We ran PBEsol on the (100) surface of TaPd3 (P21/m) (9.5 Å film) and found that its density of electronic states g(E) within roughly 0.2 eV on either side of the Fermi level is 0.603 states/eV per atom.
When orthorhombic PdCrO₄ (#65) is calculated with AM05, the density of electronic states g(E) within roughly 0.2 eV on either side of the Fermi level is 0.416 states/eV per atom, the spin polarization around the Fermi energy is 32.95 % and the maximum site-projected spin moment is 1.574 μ_B.